DFT results

## orthorhombic antipolar polymorph of ZrO₂ with Pbca symmetry, clamped to the polar phase's (111) plane at +1% biaxial strain, in its own lowest orientation
r²SCAN+rVV10 results
ECN(Zr): 6.8
mean interatomic distance from Zr to its bonded neighbors: 2.158 Å
ECN(O): 3.4
mean interatomic distance from O to its bonded neighbors: 2.157 Å

## CNH(ads) → CN(ads) + H(ads) on NiSi(111) with mixed Ni/Si termination
r²SCAN+rVV10//rev-vdW-DF2 results
remark: the same calculation in rev-vdW-DF2 missed its lab check
transition-state energy relative to the adsorbed reactant: 1.21 eV

## bare Mo(110), reaction MoO2Cl2 → MoOCl2* + O* at a full inhibitor layer of butylphosphonic acid (bound by BuPO3H2 → PC4H10O3* + ½ H2; 5.9 per nm²), 1.54 nm² cell
rev-vdW-DF2//r²SCAN+rVV10 results
remark: not checked against measurements; a structure isn't fully relaxed; from a constrained structure, not a true saddle; its electronic state is in doubt; the inhibitors move aside, over an unknown barrier
transition-state energy referenced to the reactants at infinite separation: 4.82 eV
transition-state destabilization by the inhibitor (positive if raised), inhibited minus uninhibited surface at their respective best sites: 9.46 eV

## the gas-phase silylation IrCp(CO)2 + SiH4 → Ir(SiH3)(CO)2 + CpH
transition-state theory with Eckart tunneling on ωB97M-V//ωB97X-D3(BJ) results
remark: not checked against measurements; a lower saddle may exist
log10 of the high-pressure-limit rate constant (cm³ molecule⁻¹ s⁻¹) at 100 °C: -30.7
log10 of the high-pressure-limit rate constant (cm³ molecule⁻¹ s⁻¹) at 200 °C: -27.0
log10 of the high-pressure-limit rate constant (cm³ molecule⁻¹ s⁻¹) at 300 °C: -24.6
log10 of the high-pressure-limit rate constant (cm³ molecule⁻¹ s⁻¹) at 400 °C: -22.9

## gas-phase ion-pair dissociation e⁻ + CFClI → CClI⁺ + F⁻ + e⁻
ωB97M-V//ωB97X-D3(BJ) results
remark: not checked against measurements
thermodynamic threshold energy at 0 K: 9.55 eV

## TiCl₄/r-GeO₂(110) (clean), coverage 0.93 per nm², intact
RPBE-D3//r²SCAN+rVV10 results
remark: not checked against measurements; partly dissociated, with a bond stretched by over 18%; depends on the slab's thickness; at best metastable, as a reacted form is lower in r2SCAN+rVV10
adsorbate binding energy Eb (more negative = stronger binding): -0.88 eV

## bare RuAl(110), C atom (bonded to O and Cr; one of 2 alike) of intact adsorbed Cr(CO)6, coverage 1.00 per nm²
r²SCAN ΔSCF on r²SCAN+rVV10 geometries results
remark: not checked against measurements; at best metastable, as a reacted form is lower
binding-energy shift ΔEb of the C 1s photoemission peak after adding the work function of the surface without adsorbates, taking C attached to O and Cr in gas-phase Cr(CO)₆ as zero: -3.20 eV
initial-state part of the C 1s shift (relative to C bonded to O and Cr in gaseous Cr(CO)6, after adding the adsorbate-free surface's work function): -0.67 eV
final-state (screening) part of the C 1s shift (relative to C bonded to O and Cr in gaseous Cr(CO)6, after adding the adsorbate-free surface's work function): -2.53 eV

## the aqueous equilibrium [CoCl(H2O)5]²⁺ + Cl⁻ ⇌ [CoCl2(H2O)4]⁺ + H2O
PBE0-D3(BJ)/SMD//B3LYP-D4 with 12 explicit outer waters results
remark: the same calculation in ωB97M-V/SMD missed its lab check; the method's mean absolute error on like measurements is 2.2 log units
log K for binding at 25 °C: -0.4

## H-passivated Si(111) (one H per top-layer Si) after substitution of F for H at 2.6 nm⁻², recoil ejection of SiF from the surface, kick along the outward normal to the group SiF as a whole, which has 3 Si-Si bonds to the surface and whose Si lies 1.62 Å below the highest atom, 1.15 nm² cell at 0 K, one trajectory after a recoil of 7.678 eV
r²SCAN molecular dynamics results
magnetization integrated over the atomic spheres of the SiF at 10.3 fs: 0.00 μ_B
magnetization integrated over the atomic spheres of the SiF at 20.8 fs: 0.00 μ_B
magnetization integrated over the atomic spheres of the SiF at 34.3 fs: 0.19 μ_B
magnetization integrated over the atomic spheres of the SiF at 52.3 fs: 0.09 μ_B
magnetization integrated over the atomic spheres of the SiF at 74.8 fs: 0.13 μ_B
magnetization integrated over the atomic spheres of the SiF at 107.8 fs: 0.22 μ_B

## amorphous InGaZnO₄ quenched at 3 K/ps, Zn atom (bonded to 5 O at 1.95 to 2.28 Å), defect-free, quenched sample 8
r²SCAN with semicore states results
remark: such values missed their lab check; a learned potential made the glass; the sign means little, as η is near 1
⁶⁷Zn quadrupole coupling C_Q (eQV_zz/h): -14.3 MHz

## gaseous BCl3(NMe3), name: trichloro(trimethylamine)boron
binary-encounter-Bethe (BEB) theory on Hartree-Fock orbitals with an ωB97M-V threshold results
remark: not checked against measurements
100 eV total electron ionisation (EI) cross-section: 20.3 Å²
200 eV total electron ionisation (EI) cross-section: 16.0 Å²
500 eV total electron ionisation (EI) cross-section: 9.30 Å²
1000 eV total electron ionisation (EI) cross-section: 5.61 Å²

## MeNH2 adsorbed on fluorinated α-Al2O3(0001), with 15.3 bridging F per nm², coverage 0.73 per nm², intact
r²SCAN+rVV10 results
shortest nonbonded N···Al distance between adsorbate N and surface Al: 3.04 Å
largest C-H bond length change upon adsorption: -0.008 Å
largest C-N bond length change upon adsorption: 0.001 Å
largest N-H bond length change upon adsorption: 0.001 Å

## LaSi₂ (lanthanum disilicide) [I4₁/amd], 0.2 at.% excess Si
RPBE + transition-state theory with r²SCAN vibrations results
remark: the same calculation in r2SCAN missed its lab check on diffusion in compounds; leaves out a mechanism that could be faster; a lower path may exist
activation energy for net-transport (non-tracer) diffusion of La in the basal plane at 300 °C: 2.78 eV
log10 D of La (D in cm²/s, net transport, not tracer) at 100 °C, perpendicular to the c axis: -40.0
log10 D of La (D in cm²/s, net transport, not tracer) at 300 °C, perpendicular to the c axis: -26.9
log10 D of La (D in cm²/s, net transport, not tracer) at 400 °C, perpendicular to the c axis: -23.3

## diamond (100) surface, initially bare with (2×1) symmetric dimers, with 7.9 × 10¹⁴ H atoms/cm² adsorbed, removal of one surface atom as CH4(g), 1.01 nm² cell
rev-vdW-DF2//r²SCAN+rVV10 results
remark: not checked against measurements; an upper bound; r2SCAN+rVV10's magnetism here may be an artefact
E_removal (easiest site found, any ligands from the surface): 9.72 eV

## the reaction CH2CCHCHCHCHCC* → CH2CCHCH* + CHCHCC* on Si-terminated PtSi(011) (axes b < a < c)
r²SCAN+rVV10//rev-vdW-DF2 results
remark: not checked against measurements
reaction energy E_rxn, non-interacting separate adsorbates: -0.32 eV

## ZB gallium monoarsenide, tin atom occupying an arsenic lattice site (Sn_As), charge -1, no free-carrier scattering
r²SCAN + T-matrix and Boltzmann transport results
remark: this method missed its lab check on dopants that give free carriers; the defect's scattering is probably a little low
κ_lat(300 K) at a defect concentration of 1×10¹⁷ cm⁻³: 42.5 W/m-K
300 K lattice thermal conductivity at a defect density of 1E18 cm-3: 42.3 W/m-K
kL (300 K, defect conc. 1e19 cm⁻³): 40.5 W/m-K
lattice contribution to the thermal conductivity at 300 K with 1 × 10²⁰ defects per cm³: 31.3 W/m-K
κph (T = 300 K, n_def = 1 × 10²¹ cm⁻³): 16.8 W/m-K